First-principles data

Task: estimate the PET-OMat-S (machine-learned potential) result for TaAlSr₂O₆ (No. 123) (P4/mmm ordered phase, 33% dissimilar pairs).
Answer: ΔE relative to the Fm3̄m configuration 50.28 meV atom⁻¹

Task: estimate the r²SCAN result for MgZrNi2 (P4/mmm) (P4/mmm order with 33% unlike pairs) (remark: doubtful).
Answer: ΔE relative to the Fm3̄m configuration 45.29 meV atom⁻¹

Task: estimate the BLYP result for VRu2Ga (P4/mmm) (remark: doubtful: it includes the strain energy of another functional's geometry).
Answer: ΔE relative to the Fm3̄m configuration 43.85 meV atom⁻¹

Task: estimate the GGA-PBEsol result for AuRuSc₂ (No. 131) (remark: doubtful).
Answer: ΔE relative to the Fm3̄m configuration -39.00 meV atom⁻¹

Task: estimate the r²SCAN result for SnTiBa₂O₆ (No. 123) (P4/mmm ordered phase, 33% dissimilar pairs).
Answer: ΔE relative to the Fm3̄m configuration 10.59 meV atom⁻¹

Q: What does HISS give for Bi₂SnHg (No. 221) (remark: doubtful: it includes the strain energy of another functional's geometry)?
A: The ΔE relative to the Fm3̄m configuration is 3.169 meV atom⁻¹.

Task: estimate the r²SCAN result for AlTaK₂O₆ (No. 123) (P4/mmm ordered phase, 33% dissimilar pairs).
Answer: ΔE relative to the Fm3̄m configuration 30.87 meV atom⁻¹

Task: estimate the RPA@r2SCAN result for AgSbH₆ (No. 123) (P4/mmm ordered phase, 33% dissimilar pairs).
Answer: ΔE relative to the Fm3̄m configuration 83.98 meV atom⁻¹

Task: estimate the HSE result for ordered Hf₃Zr₀.₅Ti₀.₅N (No. 123) (P4/mmm ordered phase, 33% dissimilar pairs) (remark: doubtful: it includes the strain energy of another functional's geometry).
Answer: ΔE relative to the Fm3̄m configuration -9.108 meV atom⁻¹

Q: What does PBEsol+D3(BJ) give for Cs2LiLuI6 (P4/mmm) (P4/mmm order with 33% unlike pairs) (remark: doubtful: it includes the strain energy of another functional's geometry)?
A: The ΔE relative to the Fm3̄m configuration is 70.33 meV atom⁻¹.

Q: What does RPA@r2SCAN give for InAuNi₂ (No. 123)?
A: The ΔE relative to the Fm3̄m configuration is 29.81 meV atom⁻¹.

Task: estimate the GGA-PBEsol result for GaCo₂V (No. 221) (remark: doubtful).
Answer: ΔE relative to the Fm3̄m configuration 55.09 meV atom⁻¹